{"compound": "BeCdSe2", "space_group": "Pmc21", "system": "(010) surface, 20.9 Å film", "method": "HSE06", "mean nearest-neighbour distance [Å]": 2.343, "separation of the film's two opposite outermost atomic planes [Å]": 18.74, "min. internuclear distance [Å]": 2.225}
{"compound": "Zr2N2O", "space_group": "I4/mmm", "system": "neutral N interstitial, 25-atom cell", "method": "r2SCAN+D3(BJ)-ATM", "net μ_spin per cell [Bohr magnetons]": 1, "maximum local spin moment [Bohr magnetons]": 0.358}